* Ba2Sr2P2O in I4/mmm, tetragonal: RS-DDH computed band gap 1.41 eV
* CuGeBi in P3m1, trigonal: PET-OMat-S (machine-learned potential) Hill-averaged shear modulus GH 11.27 GPa, polycrystalline Young's modulus (Hill) 31.23 GPa, second-order elastic constant C11 102.7 GPa, second-order elastic constant C12 52.90 GPa, second-order elastic constant C13 27.69 GPa, second-order elastic constant C33 43.24 GPa